Relaxed structures from a DFT study of Ni at the coincidence interface of Ir(111) with N-terminated TiN(111)

They can include metastable forms and reference structures, such as a clean host or a free molecule. Learned potentials proposed many of the starting structures, and made any amorphous part.

A periodic cell (Ir93N52NiTi39, net moment 0.4 μB), relaxed in r2SCAN with the first 42 atoms held:
185
Lattice="10.8748 0 0 -5.4374 9.4178 0 0.0246 1.0838 21.7513" pbc="T T T"
Ti 7.55 0.943 17.796
Ti -0.409 1.743 17.827
Ti 2.505 2.425 17.762
Ti 5.468 3.04 17.786
Ti 0.479 4.67 17.812
Ti 3.389 5.272 17.8
Ti 1.255 7.512 17.805
Ti 4.16 8.182 17.803
Ti -3.866 8.955 17.81
Ti -0.899 9.644 17.826
Ti 8.428 3.881 17.874
Ti 6.262 5.952 17.871
Ti -1.74 6.808 17.893
N 5.825 1.366 18.747
N 0.884 2.955 18.691
N 3.794 3.553 18.684
N -2.586 10.158 18.69
N 8.801 2.199 18.814
N 6.695 4.219 18.769
N -1.159 5.136 18.775
N 1.765 5.807 18.752
N 4.616 6.474 18.802
N -3.465 7.292 18.777
N -0.461 7.974 18.8
N 5.375 9.483 18.754
N 2.506 8.688 18.97
Ir 9.23 3.09 20.644
Ir 5.172 5.687 20.643
Ir -1.414 7.909 20.645
Ir 1.109 3.146 20.675
Ir 3.842 3.274 20.67
Ir 6.533 3.368 20.664
Ir -0.319 5.431 20.665
Ir 2.393 5.567 20.666
Ir 1.184 7.924 20.712
Ir 3.858 7.929 20.713
Ir 6.763 7.881 20.669
Ir 2.51 10.25 20.707
Ir 5.287 10.157 20.667
Ir -2.848 10.258 20.674
Ir -0.138 10.369 20.663
Ir 7.953 5.562 20.823
Ir -0.23 1.31 1.113
Ir 2.493 1.343 1.103
Ir 7.892 1.32 1.107
Ir 5.187 1.371 1.109
Ir -1.599 3.644 1.149
Ir 1.111 3.662 1.114
Ir 3.826 3.706 1.116
Ir 6.526 3.719 1.15
Ir -0.196 6.026 1.113
Ir 2.487 6.029 1.142
Ir 5.22 6.076 1.108
Ir -4.26 8.401 1.11
Ir -1.556 8.414 1.113
Ir 1.127 8.408 1.139
Ir 3.867 8.395 1.135
Ir -2.893 6.065 1.153
Ir 9.287 0.547 3.327
Ir 1.131 0.558 3.331
Ir 3.841 0.559 3.34
Ir 6.568 0.553 3.321
Ir -0.236 2.904 3.336
Ir 2.482 2.909 3.342
Ir 7.925 2.9 3.34
Ir 1.14 5.262 3.34
Ir 3.863 5.274 3.34
Ir 6.58 5.262 3.335
Ir -2.941 7.616 3.347
Ir -0.217 7.623 3.35
Ir 2.5 7.618 3.328
Ir 5.225 7.621 3.32
Ir 5.213 2.905 3.352
Ir -1.585 5.256 3.361
Ir 1.136 2.128 5.569
Ir 3.844 2.13 5.56
Ir 6.559 2.117 5.563
Ir 9.287 2.119 5.564
Ir -0.209 4.477 5.561
Ir 2.503 4.487 5.553
Ir 5.219 4.472 5.559
Ir 7.943 4.468 5.57
Ir -1.577 6.832 5.555
Ir 1.146 6.837 5.564
Ir 3.864 6.835 5.562
Ir 6.578 6.825 5.558
Ir -2.953 9.193 5.562
Ir -0.239 9.191 5.558
Ir 2.49 9.191 5.564
Ir 5.207 9.19 5.558
Ir -0.251 1.344 7.78
Ir 7.914 1.318 7.785
Ir 2.449 1.368 7.807
Ir 5.162 1.356 7.781
Ir 6.586 3.644 7.789
Ir -1.556 3.672 7.778
Ir 1.19 3.741 7.784
Ir 3.892 3.688 7.766
Ir -2.924 6.013 7.774
Ir 5.247 5.996 7.76
Ir -0.202 6.07 7.778
Ir 2.54 6.094 7.776
Ir -4.338 8.389 7.777
Ir -1.625 8.408 7.779
Ir 1.117 8.438 7.777
Ir 3.861 8.422 7.773
Ir 6.393 0.702 9.938
Ir 8.141 2.73 9.947
Ir -0.032 2.948 9.95
Ir 6.653 5.083 9.931
Ir -1.504 5.225 9.939
Ni 3.972 5.195 9.871
Ir 1.248 5.406 9.939
Ir -3.024 7.532 9.942
Ir -0.275 7.701 9.938
Ir 2.5 7.879 9.936
Ir 3.624 0.55 9.969
Ir 2.684 3.048 9.954
Ir 5.142 7.416 9.96
Ir -4.575 9.855 9.96
N 3.711 3.623 11.662
N 4.596 6.549 11.731
N 5.44 9.451 11.748
N 5.908 1.411 11.758
N 8.743 2.163 11.78
N 0.757 2.868 11.813
N 6.654 4.399 11.809
N 2.555 8.675 11.769
N 2.978 0.668 11.869
N -1.304 5.084 11.914
N 1.637 5.754 11.865
N -3.32 7.277 11.9
N -0.38 7.924 11.91
Ti 4.235 1.926 12.623
Ti 7.089 2.693 12.716
Ti 2.046 4.039 12.711
Ti 4.941 4.843 12.654
Ti 1.267 1.164 12.763
Ti -0.896 3.357 12.784
Ti 7.895 5.58 12.8
Ti -0.008 6.227 12.805
Ti 2.907 6.997 12.756
Ti 5.841 7.754 12.767
Ti -2.031 8.427 12.812
Ti 0.896 9.161 12.77
Ti 3.773 9.909 12.78
N 5.426 3.125 14.046
N 7.528 0.953 14.078
N -0.433 1.694 14.083
N 2.502 2.417 14.061
N 8.347 3.859 14.114
N 0.405 4.584 14.12
N 3.357 5.304 14.059
N 6.263 6.038 14.106
N 1.266 7.479 14.113
N 4.187 8.207 14.072
N -3.776 8.933 14.111
N -0.826 9.656 14.101
N -1.681 6.757 14.157
Ti 3.779 3.62 15.222
Ti 5.859 1.404 15.263
Ti 8.741 2.154 15.299
Ti 0.799 2.903 15.268
Ti 6.683 4.335 15.298
Ti -1.27 5.078 15.334
Ti 1.717 5.799 15.289
Ti 4.619 6.537 15.283
Ti -3.365 7.261 15.326
Ti -0.386 7.948 15.329
Ti 2.531 8.678 15.295
Ti 5.399 9.441 15.29
Ti -2.509 10.147 15.263
N 1.242 1.214 16.449
N 4.181 1.918 16.434
N 2.107 4.105 16.439
N 7.107 2.636 16.485
N -0.843 3.384 16.485
N 5.02 4.816 16.463
N 7.936 5.55 16.526
N 0.016 6.286 16.499
N 2.933 7.002 16.501
N 5.832 7.729 16.494
N -2.099 8.45 16.485
N 0.844 9.169 16.502
N 3.754 9.897 16.509

A periodic cell (Ir93N52NiTi39, net moment 0.6 μB), relaxed in r2SCAN with the first 42 atoms held:
185
Lattice="10.8748 0 0 -5.4374 9.4178 0 0.0246 1.0838 21.7513" pbc="T T T"
Ti 7.55 0.943 17.796
Ti -0.409 1.743 17.827
Ti 2.505 2.425 17.762
Ti 5.468 3.04 17.786
Ti 0.479 4.67 17.812
Ti 3.389 5.272 17.8
Ti 1.255 7.512 17.805
Ti 4.16 8.182 17.803
Ti -3.866 8.955 17.81
Ti -0.899 9.644 17.826
Ti 8.428 3.881 17.874
Ti 6.262 5.952 17.871
Ti -1.74 6.808 17.893
N 5.825 1.366 18.747
N 0.884 2.955 18.691
N 3.794 3.553 18.684
N -2.586 10.158 18.69
N 8.801 2.199 18.814
N 6.695 4.219 18.769
N -1.159 5.136 18.775
N 1.765 5.807 18.752
N 4.616 6.474 18.802
N -3.465 7.292 18.777
N -0.461 7.974 18.8
N 5.375 9.483 18.754
N 2.506 8.688 18.97
Ir 9.23 3.09 20.644
Ir 5.172 5.687 20.643
Ir -1.414 7.909 20.645
Ir 1.109 3.146 20.675
Ir 3.842 3.274 20.67
Ir 6.533 3.368 20.664
Ir -0.319 5.431 20.665
Ir 2.393 5.567 20.666
Ir 1.184 7.924 20.712
Ir 3.858 7.929 20.713
Ir 6.763 7.881 20.669
Ir 2.51 10.25 20.707
Ir 5.287 10.157 20.667
Ir -2.848 10.258 20.674
Ir -0.138 10.369 20.663
Ir 7.953 5.562 20.823
Ir -0.235 1.308 1.113
Ir 2.488 1.341 1.105
Ir 7.887 1.319 1.108
Ir 5.182 1.37 1.111
Ir -1.605 3.643 1.147
Ir 1.105 3.66 1.111
Ir 3.82 3.705 1.115
Ir 6.521 3.718 1.149
Ir -0.203 6.027 1.106
Ir 2.482 6.028 1.14
Ir 5.214 6.075 1.107
Ir -4.265 8.401 1.112
Ir -1.562 8.415 1.117
Ir 1.122 8.408 1.137
Ir 3.862 8.394 1.134
Ir -2.9 6.066 1.152
Ir 6.558 0.549 3.321
Ir 9.277 0.546 3.327
Ir 1.118 0.559 3.333
Ir 3.829 0.56 3.349
Ir -0.248 2.904 3.334
Ir 2.47 2.91 3.342
Ir 5.203 2.902 3.347
Ir 7.916 2.898 3.339
Ir 1.125 5.262 3.329
Ir 3.851 5.273 3.341
Ir 6.572 5.259 3.334
Ir -0.226 7.618 3.349
Ir 2.49 7.615 3.326
Ir 5.213 7.618 3.32
Ir -1.592 5.258 3.352
Ir -2.954 7.615 3.353
Ir 2.488 4.488 5.549
Ir 5.204 4.472 5.549
Ir 1.117 2.125 5.57
Ir 3.826 2.127 5.559
Ir 6.546 2.114 5.558
Ir 9.274 2.113 5.563
Ir -0.227 4.477 5.557
Ir 7.927 4.466 5.57
Ir -1.596 6.832 5.555
Ir 1.125 6.838 5.558
Ir 3.848 6.829 5.564
Ir 6.565 6.822 5.555
Ir -2.971 9.194 5.567
Ir -0.254 9.19 5.561
Ir 2.478 9.184 5.562
Ir 5.192 9.183 5.559
Ir -0.269 1.334 7.782
Ir 5.14 1.341 7.764
Ir 7.907 1.309 7.777
Ir 2.421 1.373 7.813
Ir 6.574 3.648 7.767
Ir -1.57 3.665 7.778
Ir 1.173 3.747 7.782
Ir 3.856 3.723 7.752
Ir -2.947 6.014 7.775
Ir 5.208 5.987 7.773
Ir -0.226 6.074 7.774
Ir 2.516 6.089 7.781
Ir -4.356 8.377 7.779
Ir -1.649 8.412 7.786
Ir 1.104 8.43 7.777
Ir 3.849 8.401 7.779
Ni 5.181 2.949 9.839
Ir 6.387 0.678 9.946
Ir -0.036 2.929 9.947
Ir 2.67 3.156 9.944
Ir 6.654 5.059 9.939
Ir -1.519 5.222 9.94
Ir 1.199 5.405 9.932
Ir 5.104 7.354 9.949
Ir -3.048 7.526 9.942
Ir -0.293 7.703 9.937
Ir 2.486 7.85 9.936
Ir 3.602 0.581 9.972
Ir 8.115 2.717 9.952
Ir -4.637 9.805 9.96
N 3.769 3.596 11.649
N 4.631 6.57 11.745
N 5.929 1.408 11.785
N 8.759 2.163 11.777
N 0.79 2.871 11.797
N 6.688 4.407 11.838
N 1.663 5.754 11.842
N 2.565 8.672 11.766
N 5.446 9.46 11.768
N 2.99 0.681 11.871
N -1.288 5.084 11.913
N -3.308 7.283 11.905
N -0.372 7.924 11.909
Ti 4.971 4.872 12.64
Ti 4.254 1.915 12.666
Ti 7.122 2.693 12.749
Ti 2.095 4.045 12.681
Ti 2.936 6.993 12.733
Ti 1.285 1.173 12.758
Ti -0.865 3.358 12.778
Ti 7.923 5.591 12.81
Ti 0.017 6.225 12.799
Ti 5.859 7.769 12.773
Ti -2.018 8.435 12.81
Ti 0.91 9.152 12.773
Ti 3.778 9.915 12.786
N 3.374 5.303 14.049
N 7.54 0.954 14.084
N -0.421 1.698 14.083
N 2.517 2.42 14.061
N 5.441 3.125 14.056
N 8.364 3.86 14.117
N 0.423 4.583 14.109
N 6.274 6.043 14.11
N 1.28 7.477 14.109
N 4.197 8.21 14.076
N -3.763 8.939 14.117
N -0.817 9.651 14.106
N -1.669 6.759 14.157
Ti 3.792 3.62 15.222
Ti 5.871 1.401 15.271
Ti 8.755 2.157 15.305
Ti 0.815 2.909 15.262
Ti 6.687 4.332 15.3
Ti -1.264 5.075 15.332
Ti 1.724 5.798 15.283
Ti 4.624 6.538 15.282
Ti -3.361 7.259 15.329
Ti -0.383 7.948 15.328
Ti 2.538 8.678 15.295
Ti 5.408 9.447 15.293
Ti -2.504 10.143 15.27
N 1.248 1.216 16.45
N 4.187 1.918 16.436
N 2.114 4.106 16.437
N 7.115 2.636 16.488
N -0.834 3.386 16.485
N 5.026 4.818 16.464
N 7.944 5.551 16.527
N 0.025 6.285 16.496
N 2.938 7.001 16.499
N 5.837 7.73 16.494
N -2.093 8.449 16.487
N 0.85 9.166 16.504
N 3.76 9.898 16.51

A periodic cell (Ir93N52NiTi39, net moment 0.3 μB), relaxed in r2SCAN with the first 42 atoms held:
185
Lattice="10.8748 0 0 -5.4374 9.4178 0 0.0246 1.0838 21.7513" pbc="T T T"
Ti 7.55 0.943 17.796
Ti -0.409 1.743 17.827
Ti 2.505 2.425 17.762
Ti 5.468 3.04 17.786
Ti 0.479 4.67 17.812
Ti 3.389 5.272 17.8
Ti 1.255 7.512 17.805
Ti 4.16 8.182 17.803
Ti -3.866 8.955 17.81
Ti -0.899 9.644 17.826
Ti 8.428 3.881 17.874
Ti 6.262 5.952 17.871
Ti -1.74 6.808 17.893
N 5.825 1.366 18.747
N 0.884 2.955 18.691
N 3.794 3.553 18.684
N -2.586 10.158 18.69
N 8.801 2.199 18.814
N 6.695 4.219 18.769
N -1.159 5.136 18.775
N 1.765 5.807 18.752
N 4.616 6.474 18.802
N -3.465 7.292 18.777
N -0.461 7.974 18.8
N 5.375 9.483 18.754
N 2.506 8.688 18.97
Ir 9.23 3.09 20.644
Ir 5.172 5.687 20.643
Ir -1.414 7.909 20.645
Ir 1.109 3.146 20.675
Ir 3.842 3.274 20.67
Ir 6.533 3.368 20.664
Ir -0.319 5.431 20.665
Ir 2.393 5.567 20.666
Ir 1.184 7.924 20.712
Ir 3.858 7.929 20.713
Ir 6.763 7.881 20.669
Ir 2.51 10.25 20.707
Ir 5.287 10.157 20.667
Ir -2.848 10.258 20.674
Ir -0.138 10.369 20.663
Ir 7.953 5.562 20.823
Ir -0.232 1.309 1.113
Ir 2.491 1.34 1.101
Ir 7.89 1.32 1.107
Ir 5.186 1.37 1.11
Ir -1.6 3.644 1.149
Ir 1.108 3.662 1.112
Ir 3.825 3.705 1.108
Ir 6.525 3.719 1.147
Ir -0.199 6.027 1.112
Ir 2.485 6.029 1.138
Ir 5.218 6.076 1.106
Ir -4.261 8.401 1.111
Ir -1.558 8.414 1.118
Ir 1.125 8.408 1.14
Ir 3.866 8.394 1.134
Ir -2.894 6.066 1.154
Ir 9.285 0.546 3.325
Ir 1.126 0.559 3.333
Ir 3.837 0.564 3.347
Ir 6.564 0.553 3.321
Ir -0.238 2.903 3.335
Ir 2.482 2.911 3.334
Ir 5.208 2.906 3.343
Ir 7.922 2.899 3.341
Ir 1.138 5.261 3.335
Ir 3.861 5.268 3.333
Ir 6.577 5.259 3.333
Ir 2.499 7.615 3.328
Ir 5.22 7.617 3.32
Ir -1.587 5.255 3.359
Ir -2.948 7.615 3.351
Ir -0.218 7.624 3.353
Ir 2.5 4.489 5.547
Ir 1.133 2.125 5.569
Ir 3.84 2.13 5.562
Ir 6.555 2.121 5.563
Ir 9.287 2.118 5.563
Ir -0.212 4.479 5.555
Ir 5.214 4.469 5.555
Ir 7.94 4.471 5.568
Ir -1.581 6.836 5.551
Ir 1.136 6.839 5.557
Ir 3.859 6.827 5.567
Ir 6.576 6.819 5.553
Ir -2.958 9.192 5.561
Ir -0.244 9.193 5.559
Ir 2.482 9.19 5.563
Ir 5.203 9.18 5.558
Ir -0.24 1.343 7.76
Ir 7.896 1.327 7.764
Ir 2.45 1.374 7.813
Ir 5.156 1.362 7.79
Ir -1.551 3.681 7.765
Ir 1.195 3.746 7.786
Ir 3.88 3.704 7.763
Ir 6.574 3.657 7.794
Ir -2.929 6.02 7.767
Ir 5.224 5.971 7.787
Ir -0.209 6.072 7.772
Ir 2.528 6.083 7.782
Ir -4.338 8.369 7.767
Ir -1.633 8.413 7.78
Ir 1.099 8.434 7.77
Ir 3.857 8.386 7.76
Ni 9.247 0.528 9.853
Ir 6.404 0.705 9.94
Ir 2.734 3.127 9.939
Ir 6.689 5.091 9.936
Ir -1.504 5.224 9.937
Ir 1.214 5.392 9.933
Ir -3.034 7.534 9.939
Ir -0.284 7.703 9.933
Ir 2.463 7.825 9.938
Ir 3.624 0.567 9.97
Ir 8.135 2.772 9.951
Ir -0.005 2.922 9.951
Ir 5.101 7.357 9.955
Ir -4.568 9.799 9.965
N 3.722 3.608 11.66
N 4.622 6.567 11.75
N 5.92 1.404 11.764
N 8.746 2.162 11.787
N 0.763 2.864 11.815
N 6.66 4.404 11.804
N 1.646 5.753 11.847
N 2.553 8.663 11.778
N 5.44 9.458 11.772
N 2.979 0.672 11.867
N -1.302 5.083 11.915
N -3.317 7.275 11.9
N -0.375 7.923 11.907
Ti 4.242 1.923 12.616
Ti 4.94 4.846 12.628
Ti 7.089 2.693 12.721
Ti 2.065 4.043 12.685
Ti 2.928 6.986 12.735
Ti 1.274 1.171 12.767
Ti -0.884 3.36 12.789
Ti 7.9 5.583 12.814
Ti 0 6.226 12.802
Ti 5.849 7.757 12.775
Ti -2.026 8.428 12.806
Ti 0.897 9.157 12.78
Ti 3.769 9.909 12.807
N 5.429 3.127 14.044
N 7.53 0.952 14.086
N -0.43 1.695 14.092
N 2.507 2.417 14.062
N 8.349 3.859 14.116
N 0.409 4.584 14.117
N 3.362 5.301 14.053
N 6.268 6.041 14.111
N 1.271 7.476 14.114
N 4.19 8.206 14.083
N -3.769 8.936 14.118
N -0.823 9.652 14.102
N -1.677 6.757 14.155
Ti 3.783 3.618 15.218
Ti 5.862 1.401 15.265
Ti 8.742 2.157 15.304
Ti 0.802 2.907 15.269
Ti 6.683 4.335 15.297
Ti -1.269 5.079 15.334
Ti 1.717 5.797 15.284
Ti 4.623 6.536 15.283
Ti -3.362 7.263 15.329
Ti -0.388 7.945 15.329
Ti 2.531 8.672 15.301
Ti 5.404 9.445 15.298
Ti -2.504 10.145 15.264
N 4.183 1.918 16.434
N 2.109 4.105 16.437
N 1.245 1.215 16.451
N 7.107 2.636 16.486
N -0.841 3.385 16.487
N 5.021 4.816 16.462
N 7.938 5.55 16.527
N 0.019 6.285 16.498
N 2.934 6.999 16.501
N 5.834 7.728 16.495
N -2.096 8.45 16.487
N 0.845 9.168 16.503
N 3.755 9.897 16.511

A periodic cell (Ir92N52NiTi39), relaxed in r2SCAN with the first 42 atoms held:
184
Lattice="10.8748 0 0 -5.4374 9.4178 0 0.0246 1.0838 21.7513" pbc="T T T"
Ti 7.55 0.943 17.796
Ti -0.409 1.743 17.827
Ti 2.505 2.425 17.762
Ti 5.468 3.04 17.786
Ti 0.479 4.67 17.812
Ti 3.389 5.272 17.8
Ti 1.255 7.512 17.805
Ti 4.16 8.182 17.803
Ti -3.866 8.955 17.81
Ti -0.899 9.644 17.826
Ti 8.428 3.881 17.874
Ti 6.262 5.952 17.871
Ti -1.74 6.808 17.893
N 5.825 1.366 18.747
N 0.884 2.955 18.691
N 3.794 3.553 18.684
N -2.586 10.158 18.69
N 8.801 2.199 18.814
N 6.695 4.219 18.769
N -1.159 5.136 18.775
N 1.765 5.807 18.752
N 4.616 6.474 18.802
N -3.465 7.292 18.777
N -0.461 7.974 18.8
N 5.375 9.483 18.754
N 2.506 8.688 18.97
Ir 9.23 3.09 20.644
Ir 5.172 5.687 20.643
Ir -1.414 7.909 20.645
Ir 1.109 3.146 20.675
Ir 3.842 3.274 20.67
Ir 6.533 3.368 20.664
Ir -0.319 5.431 20.665
Ir 2.393 5.567 20.666
Ir 1.184 7.924 20.712
Ir 3.858 7.929 20.713
Ir 6.763 7.881 20.669
Ir 2.51 10.25 20.707
Ir 5.287 10.157 20.667
Ir -2.848 10.258 20.674
Ir -0.138 10.369 20.663
Ir 7.953 5.562 20.823
Ir -0.229 1.306 1.119
Ir 2.491 1.34 1.107
Ir 7.894 1.317 1.112
Ir 5.186 1.368 1.114
Ir 1.109 3.658 1.118
Ir 3.825 3.703 1.117
Ir -0.198 6.026 1.113
Ir 2.486 6.027 1.143
Ir 5.218 6.074 1.109
Ir -4.262 8.401 1.114
Ir -1.558 8.412 1.12
Ir 1.125 8.406 1.141
Ir 3.867 8.394 1.137
Ir -1.599 3.643 1.153
Ir 6.525 3.716 1.152
Ir -2.894 6.064 1.157
Ir 6.565 0.548 3.324
Ir 9.282 0.542 3.342
Ir 1.13 0.555 3.349
Ir -0.24 2.904 3.349
Ir 2.48 2.906 3.347
Ir 7.922 2.896 3.344
Ir 1.138 5.258 3.337
Ir 3.862 5.27 3.344
Ir 6.579 5.256 3.337
Ir 2.5 7.613 3.328
Ir 5.222 7.616 3.323
Ir 3.839 0.559 3.351
Ir 5.212 2.9 3.356
Ir -1.588 5.253 3.363
Ir -2.946 7.612 3.355
Ir -0.217 7.62 3.361
Ir 1.134 2.123 5.583
Ir 3.842 2.123 5.572
Ir 6.555 2.112 5.572
Ir 9.284 2.111 5.572
Ir -0.212 4.478 5.568
Ir 2.501 4.485 5.554
Ir 5.216 4.464 5.563
Ir 7.941 4.464 5.579
Ir -1.578 6.833 5.562
Ir 1.139 6.835 5.565
Ir 3.862 6.823 5.57
Ir 6.579 6.816 5.562
Ir -2.956 9.187 5.574
Ir -0.244 9.185 5.574
Ir 2.484 9.182 5.572
Ir 5.204 9.178 5.568
Ir -0.255 1.33 7.788
Ir 5.158 1.342 7.802
Ir 7.907 1.303 7.79
Ir 2.447 1.367 7.829
Ir 6.574 3.643 7.801
Ir -1.555 3.662 7.779
Ir 1.196 3.744 7.794
Ir 3.878 3.697 7.766
Ir -2.918 6.018 7.779
Ir 5.225 5.968 7.786
Ir -0.208 6.075 7.781
Ir 2.526 6.09 7.789
Ir -4.339 8.374 7.784
Ir -1.616 8.401 7.814
Ir 1.104 8.424 7.789
Ir 3.861 8.396 7.779
Ir 6.396 0.667 9.948
Ir 8.144 2.713 9.946
Ir -0.004 2.932 9.949
Ir 2.712 3.119 9.946
Ir 6.702 5.064 9.938
Ir -1.496 5.234 9.933
Ir 1.233 5.425 9.931
Ir -3.035 7.517 9.938
Ir 2.488 7.845 9.934
Ir 3.63 0.566 9.976
Ir 5.104 7.357 9.953
Ni -0.31 7.719 10.001
Ir -4.63 9.799 9.964
N 3.718 3.611 11.661
N 4.619 6.567 11.743
N 2.555 8.675 11.749
N 5.913 1.405 11.755
N 8.747 2.161 11.78
N 0.769 2.872 11.809
N 6.661 4.399 11.805
N 1.652 5.765 11.835
N 5.436 9.459 11.765
N 2.973 0.68 11.859
N -1.304 5.087 11.905
N -3.318 7.27 11.894
N -0.377 7.927 11.851
Ti 4.239 1.928 12.618
Ti 4.939 4.849 12.621
Ti 7.09 2.689 12.716
Ti 2.064 4.052 12.689
Ti 2.925 6.997 12.735
Ti 1.273 1.171 12.76
Ti -0.888 3.364 12.774
Ti 7.905 5.583 12.816
Ti -0.002 6.247 12.771
Ti 5.85 7.761 12.766
Ti -2.008 8.426 12.767
Ti 0.884 9.145 12.753
Ti 3.768 9.911 12.784
N 5.429 3.126 14.043
N 3.362 5.304 14.049
N 7.528 0.952 14.076
N -0.432 1.697 14.083
N 2.504 2.42 14.059
N 8.35 3.86 14.11
N 0.409 4.588 14.11
N 6.266 6.043 14.108
N -1.677 6.762 14.143
N 1.269 7.478 14.099
N 4.188 8.211 14.073
N -3.771 8.937 14.111
N -0.824 9.653 14.089
Ti 3.782 3.619 15.216
Ti 5.863 1.4 15.259
Ti 8.744 2.161 15.297
Ti 0.803 2.906 15.263
Ti 6.683 4.337 15.295
Ti -1.264 5.08 15.327
Ti 1.713 5.801 15.28
Ti 4.62 6.537 15.279
Ti -3.365 7.268 15.322
Ti -0.39 7.946 15.313
Ti 2.528 8.679 15.292
Ti 5.396 9.446 15.292
Ti -2.507 10.142 15.257
N 1.244 1.216 16.446
N 4.182 1.918 16.43
N 2.108 4.107 16.434
N 7.106 2.636 16.482
N -0.841 3.387 16.483
N 5.02 4.817 16.46
N 7.938 5.551 16.523
N 0.018 6.286 16.494
N 2.932 7.001 16.497
N 5.834 7.731 16.492
N -2.097 8.45 16.482
N 0.843 9.168 16.498
N 3.753 9.898 16.507

A periodic cell (Ir92N52NiTi39, net moment 0.6 μB), relaxed in r2SCAN with the first 42 atoms held:
184
Lattice="10.8748 0 0 -5.4374 9.4178 0 0.0246 1.0838 21.7513" pbc="T T T"
Ti 7.55 0.943 17.796
Ti -0.409 1.743 17.827
Ti 2.505 2.425 17.762
Ti 5.468 3.04 17.786
Ti 0.479 4.67 17.812
Ti 3.389 5.272 17.8
Ti 1.255 7.512 17.805
Ti 4.16 8.182 17.803
Ti -3.866 8.955 17.81
Ti -0.899 9.644 17.826
Ti 8.428 3.881 17.874
Ti 6.262 5.952 17.871
Ti -1.74 6.808 17.893
N 5.825 1.366 18.747
N 0.884 2.955 18.691
N 3.794 3.553 18.684
N -2.586 10.158 18.69
N 8.801 2.199 18.814
N 6.695 4.219 18.769
N -1.159 5.136 18.775
N 1.765 5.807 18.752
N 4.616 6.474 18.802
N -3.465 7.292 18.777
N -0.461 7.974 18.8
N 5.375 9.483 18.754
N 2.506 8.688 18.97
Ir 9.23 3.09 20.644
Ir 5.172 5.687 20.643
Ir -1.414 7.909 20.645
Ir 1.109 3.146 20.675
Ir 3.842 3.274 20.67
Ir 6.533 3.368 20.664
Ir -0.319 5.431 20.665
Ir 2.393 5.567 20.666
Ir 1.184 7.924 20.712
Ir 3.858 7.929 20.713
Ir 6.763 7.881 20.669
Ir 2.51 10.25 20.707
Ir 5.287 10.157 20.667
Ir -2.848 10.258 20.674
Ir -0.138 10.369 20.663
Ir 7.953 5.562 20.823
Ir -0.232 1.308 1.114
Ir 2.49 1.339 1.104
Ir 7.889 1.318 1.108
Ir 5.184 1.368 1.112
Ir 1.108 3.66 1.114
Ir 3.823 3.703 1.115
Ir -0.201 6.025 1.114
Ir 2.484 6.027 1.142
Ir 5.218 6.074 1.11
Ir -4.261 8.399 1.114
Ir -1.561 8.411 1.121
Ir 1.123 8.405 1.14
Ir 3.865 8.392 1.135
Ir -1.603 3.645 1.151
Ir 6.525 3.719 1.151
Ir -2.897 6.062 1.157
Ir 6.563 0.548 3.323
Ir 9.282 0.543 3.328
Ir 1.123 0.556 3.332
Ir 3.835 0.56 3.349
Ir -0.242 2.901 3.334
Ir 2.475 2.907 3.344
Ir 5.207 2.899 3.349
Ir 7.92 2.894 3.342
Ir 1.137 5.258 3.34
Ir 3.858 5.269 3.341
Ir 6.572 5.252 3.346
Ir 2.498 7.613 3.33
Ir 5.219 7.616 3.322
Ir -1.587 5.25 3.37
Ir -2.949 7.614 3.362
Ir -0.219 7.62 3.355
Ir 1.128 2.123 5.573
Ir 3.833 2.123 5.566
Ir 6.551 2.113 5.569
Ir 9.283 2.112 5.565
Ir -0.211 4.472 5.568
Ir 2.499 4.482 5.558
Ir 5.216 4.465 5.558
Ir 7.938 4.461 5.577
Ir -1.583 6.828 5.554
Ir 1.136 6.835 5.566
Ir 3.858 6.823 5.572
Ir 6.573 6.816 5.562
Ir -2.964 9.19 5.571
Ir -0.248 9.188 5.564
Ir 2.483 9.183 5.564
Ir 5.199 9.178 5.559
Ir -0.253 1.339 7.779
Ir 7.903 1.31 7.779
Ir 2.443 1.366 7.807
Ir 5.136 1.36 7.793
Ir 6.567 3.642 7.8
Ir -1.556 3.66 7.781
Ir 1.2 3.734 7.798
Ir 3.865 3.697 7.759
Ir -2.932 6.008 7.774
Ir 5.221 5.965 7.788
Ir -0.212 6.065 7.777
Ir 2.529 6.07 7.792
Ir -4.353 8.373 7.778
Ir -1.638 8.402 7.782
Ir 1.109 8.432 7.779
Ir 3.856 8.398 7.777
Ir 6.38 0.718 9.936
Ir 8.157 2.702 9.945
Ir 0.007 2.915 9.941
Ir 6.697 5.065 9.938
Ir -1.495 5.211 9.938
Ir 1.223 5.405 9.932
Ir 5.09 7.343 9.948
Ir -3.048 7.526 9.94
Ir -0.285 7.705 9.935
Ir 2.493 7.876 9.935
Ir 3.585 0.567 9.954
Ni 2.803 3.2 9.982
Ir -4.632 9.807 9.957
N 3.718 3.605 11.672
N 4.622 6.569 11.748
N 2.979 0.701 11.847
N 5.912 1.412 11.764
N 8.753 2.16 11.777
N 0.783 2.877 11.797
N 6.666 4.402 11.807
N 1.649 5.76 11.841
N 2.557 8.678 11.765
N 5.44 9.458 11.763
N -1.295 5.087 11.912
N -3.314 7.278 11.899
N -0.382 7.93 11.905
Ti 4.236 1.952 12.618
Ti 4.941 4.846 12.614
Ti 1.274 1.186 12.745
Ti 7.097 2.693 12.716
Ti 2.082 4.051 12.671
Ti 2.928 6.995 12.731
Ti -0.878 3.359 12.767
Ti 7.907 5.585 12.815
Ti 0.003 6.233 12.803
Ti 5.852 7.766 12.765
Ti -2.031 8.447 12.8
Ti 0.897 9.164 12.765
Ti 3.772 9.911 12.79
N 5.434 3.13 14.045
N 3.365 5.307 14.049
N 7.532 0.955 14.079
N -0.427 1.7 14.081
N 2.507 2.42 14.062
N 8.353 3.862 14.112
N 0.411 4.586 14.115
N 6.27 6.044 14.109
N 1.272 7.48 14.108
N 4.192 8.211 14.075
N -3.767 8.942 14.111
N -0.825 9.655 14.101
N -1.677 6.762 14.151
Ti 3.784 3.624 15.215
Ti 5.863 1.401 15.263
Ti 8.745 2.16 15.298
Ti 0.805 2.911 15.261
Ti 6.684 4.338 15.295
Ti -1.268 5.079 15.332
Ti 1.717 5.801 15.284
Ti 4.624 6.54 15.279
Ti -3.36 7.263 15.327
Ti -0.387 7.946 15.325
Ti 2.531 8.678 15.295
Ti 5.406 9.447 15.29
Ti -2.503 10.144 15.264
N 1.245 1.218 16.447
N 4.184 1.921 16.431
N 2.11 4.107 16.435
N 7.109 2.637 16.483
N -0.839 3.386 16.484
N 5.022 4.818 16.46
N 7.938 5.551 16.525
N 0.02 6.286 16.497
N 2.935 7.002 16.498
N 5.835 7.732 16.492
N -2.096 8.453 16.485
N 0.845 9.169 16.501
N 3.756 9.899 16.507
